{"compound": "Rb2Zn2TeS4", "space_group": "C2/m", "method": "r2SCAN+rVV10", "lowest optical vibration at Γ [cm⁻¹]": 56, "highest vibration at Γ, with the longitudinal shift [cm⁻¹]": 325}